DFT results

r²SCAN run on B at the Σ3 (112)[1-10] symmetric tilt grain boundary in fcc Ir, one solute atom per 0.72 nm² (remark: this method missed its lab check) finished: segregation energy at the most stable site, relative to an interstitial site in bulk Ir (negative = favorable segregation) = -1.60 eV